Simulation summary

Within one-shot HSE06 on r²SCAN+rVV10 orbitals and geometries, a free-standing (111) slab of monoclinic (P21/c) Hf0.5Zr0.5O2 with 6 cation layers (Hf and Zr in alternate planes, bare, doped with 1 Ti for Hf per 49 Å² cell, dopants in the middle layers) (remark: not checked against measurements; the k-mesh can miss a band edge) is found to have an ionisation potential referenced to the higher of the two faces' vacuum levels of 7.93 eV, a surface ionization potential on the side where the vacuum level lies lower of 7.70 eV, a χ (face with higher E_vac) of 3.00 eV, a lower-vacuum-level-side electron affinity of 2.78 eV and a computed bandgap energy (counting any surface states) of 4.93 eV.
A Ga atom (bonded to 4 O; to 5 O without the defect; 3.83 Å from the defect) at interstitial H (charge -1; as a hydroxyl; nearest metals Ga at 2.4 Å, Zn at 2.5 Å, Zn at 2.5 Å, Ga at 2.8 Å and Ga at 3.0 Å) in amorphous gallium-zinc oxide (1:1 Ga:Zn) was studied in r²SCAN (remark: not checked against measurements; a learned potential made the glass; metals trap two of the electrons; without the cell's charged background, about 0.2 eV higher per unit of positive charge; with the core hole its sign may differ), where its Ga 1s binding energy shift in the initial-state approximation, relative to the Ga mean in the pristine film equals -0.06 eV and its initial-state Ga 1s core-level binding energy shift relative to the same atom in the defect-free structure equals -0.07 eV.
Within r²SCAN, the O–Sn complex (O_C–Sn_C) in cubic diamond (C) (charge -2, C1 but nearly Cs symmetry, atom: the defect's O, with 1 C and 1 Sn as neighbours) is found to have an Einstein frequency along the stiffest axis (all other atoms fixed) of 1320 cm⁻¹, a second-highest vibrational wavenumber from the single-atom partial Hessian (all other atoms frozen) of 764 cm⁻¹ and a single-atom vibrational frequency in the softest direction with all other atoms frozen of 317 cm⁻¹.
P on Si's site next to a vacancy of N in β-Si3N4 in P63/m (on the N site with 3 Si neighbours at a mean 1.74 Å, net spin 1 μB at charge +1 and 0 μB at charge 0) was studied in DD-r²SCAN (remark: one charge is never the lowest (negative U); such barriers missed their lab check, and real ones can be far lower), where its classical hole capture barrier at charge 0 from the configuration coordinate diagram equals 0.58 eV and its nonradiative hole capture barrier in the Marcus approximation, charge state 0 before capture equals 0.32 eV.